Within r²SCAN, Sc2RhSn intermetallic (P4/mmm, no. 123) is found to have a shear modulus of elasticity of 34.0 GPa, a modulus of elasticity in tension of 91.3 GPa, a negative ratio of transverse to axial strain of 0.34, a ρ of 6.59 g/cm^3, a bulk modulus under hydrostatic loading of 97.4 GPa and a universal anisotropy index (5G_V/G_R + K_V/K_R − 6) of 0.34.
La2MgSn9 intermetallic (P4/mmm, no. 123) was studied in r²SCAN, where its shear modulus of elasticity equals 14.5 GPa, its modulus of elasticity in tension equals 40.2 GPa, its negative ratio of transverse to axial strain equals 0.38, its ρ equals 7.04 g/cm^3, its bulk modulus under hydrostatic loading equals 56.1 GPa and its universal anisotropy index (5G_V/G_R + K_V/K_R − 6) equals 0.70.
the scandium chromium hafnium sulfide Sc2CrHfS6 (R3, no. 146) was studied in r²SCAN, where its shear modulus of elasticity equals 36.3 GPa, its modulus of elasticity in tension equals 94.9 GPa, its negative ratio of transverse to axial strain equals 0.31, its ρ equals 4.14 g/cm^3, its bulk modulus under hydrostatic loading equals 82.4 GPa and its universal anisotropy index (5G_V/G_R + K_V/K_R − 6) equals 0.07.
C24H26Cl2N4O12 (P2/c, no. 13) was studied in r²SCAN+rVV10, where its shear modulus of elasticity equals 8.5 GPa, its modulus of elasticity in tension equals 22.6 GPa, its negative ratio of transverse to axial strain equals 0.32, its ρ equals 1.64 g/cm^3, its bulk modulus under hydrostatic loading equals 15.7 GPa and its universal anisotropy index (5G_V/G_R + K_V/K_R − 6) equals 9.1.
Within r²SCAN, the calcium iron copper arsenide Ca3Fe2Cu2As4 (P2/c, no. 13) is found to have a shear modulus of elasticity of 44.4 GPa, a modulus of elasticity in tension of 110 GPa, a negative ratio of transverse to axial strain of 0.24, a ρ of 5.02 g/cm^3, a bulk modulus under hydrostatic loading of 69.8 GPa and a universal anisotropy index (5G_V/G_R + K_V/K_R − 6) of 0.15.
Sc3Mo2Si3 (P63/mcm) was studied in r²SCAN, where its shear modulus of elasticity equals 95.4 GPa, its modulus of elasticity in tension equals 235 GPa, its negative ratio of transverse to axial strain equals 0.23, its ρ equals 5.07 g/cm^3, its bulk modulus under hydrostatic loading equals 147 GPa and its universal anisotropy index (5G_V/G_R + K_V/K_R − 6) equals 0.29.
Within r²SCAN+rVV10, AgScP2S6 (P-31c) is found to have a shear modulus of elasticity of 17.2 GPa, a modulus of elasticity in tension of 43.6 GPa, a negative ratio of transverse to axial strain of 0.27, a ρ of 3.18 g/cm^3, a bulk modulus under hydrostatic loading of 25.1 GPa and a universal anisotropy index (5G_V/G_R + K_V/K_R − 6) of 2.3.
Within r²SCAN, Cs(NH3)NH2 (Pnma, no. 62) is found to have a shear modulus of elasticity of 6.4 GPa, a modulus of elasticity in tension of 16.7 GPa, a negative ratio of transverse to axial strain of 0.30, a ρ of 2.91 g/cm^3, a bulk modulus under hydrostatic loading of 13.7 GPa and a universal anisotropy index (5G_V/G_R + K_V/K_R − 6) of 0.55.
Within r²SCAN, LaCrC2 (Amm2) is found to have a shear modulus of elasticity of 62.8 GPa, a modulus of elasticity in tension of 162 GPa, a negative ratio of transverse to axial strain of 0.29, a ρ of 6.04 g/cm^3, a bulk modulus under hydrostatic loading of 125 GPa and a universal anisotropy index (5G_V/G_R + K_V/K_R − 6) of 0.44.
Pb3P4O13 (P-1, no. 2) was studied in r²SCAN, where its shear modulus of elasticity equals 26.5 GPa, its modulus of elasticity in tension equals 69.2 GPa, its negative ratio of transverse to axial strain equals 0.30, its ρ equals 5.70 g/cm^3, its bulk modulus under hydrostatic loading equals 57.7 GPa and its universal anisotropy index (5G_V/G_R + K_V/K_R − 6) equals 0.92.
the scandium magnesium palladium germanide Sc3Mg3PdGe2 (P-62m, no. 189) was studied in r²SCAN, where its shear modulus of elasticity equals 55.5 GPa, its modulus of elasticity in tension equals 136 GPa, its negative ratio of transverse to axial strain equals 0.23, its ρ equals 4.41 g/cm^3, its bulk modulus under hydrostatic loading equals 83.0 GPa and its universal anisotropy index (5G_V/G_R + K_V/K_R − 6) equals 0.41.
Within r²SCAN, CrRh2Zn intermetallic (P4/mmm, no. 123) is found to have a shear modulus of elasticity of 81.2 GPa, a modulus of elasticity in tension of 215 GPa, a negative ratio of transverse to axial strain of 0.32, a ρ of 9.98 g/cm^3, a bulk modulus under hydrostatic loading of 200 GPa and a universal anisotropy index (5G_V/G_R + K_V/K_R − 6) of 1.8.
Within r²SCAN, ScSbO3 (C2/c) is found to have a shear modulus of elasticity of 52.4 GPa, a modulus of elasticity in tension of 127 GPa, a negative ratio of transverse to axial strain of 0.21, a ρ of 5.12 g/cm^3, a bulk modulus under hydrostatic loading of 69.6 GPa and a universal anisotropy index (5G_V/G_R + K_V/K_R − 6) of 0.34.
Fe2Rh3Al intermetallic (Cmmm, no. 65) was studied in r²SCAN, where its shear modulus of elasticity equals 99.3 GPa, its modulus of elasticity in tension equals 258 GPa, its negative ratio of transverse to axial strain equals 0.30, its ρ equals 9.29 g/cm^3, its bulk modulus under hydrostatic loading equals 213 GPa and its universal anisotropy index (5G_V/G_R + K_V/K_R − 6) equals 0.17.
the barium strontium calcium telluride Ba3SrCa2Te6 (C2/m, no. 12) was studied in r²SCAN+rVV10, where its shear modulus of elasticity equals 21.3 GPa, its modulus of elasticity in tension equals 53.3 GPa, its negative ratio of transverse to axial strain equals 0.25, its ρ equals 4.87 g/cm^3, its bulk modulus under hydrostatic loading equals 35.8 GPa and its universal anisotropy index (5G_V/G_R + K_V/K_R − 6) equals 1.1.
Within r²SCAN, MnTi2Se2S2 (C2/m, no. 12) is found to have a shear modulus of elasticity of 41.0 GPa, a modulus of elasticity in tension of 101 GPa, a negative ratio of transverse to axial strain of 0.23, a ρ of 4.56 g/cm^3, a bulk modulus under hydrostatic loading of 62.8 GPa and a universal anisotropy index (5G_V/G_R + K_V/K_R − 6) of 0.20.